First-principles data

Crystal, Case, Functional, Remark, Mean Cl-H ICOHP (added Cl bonded to 1 H) [eV], Mean Cl-H bond order ICOBI (added Cl bonded to 1 H)
"H-terminated diamond(100)-(2×1), one H per dimer atom, after adsorption of 4.0 HCl per nm²", surface area of 1.01 nm² per cell, r2SCAN+rVV10, "a rebuilt layer, which a real surface needn't reach; from a provisional projection", -7.55, 0.85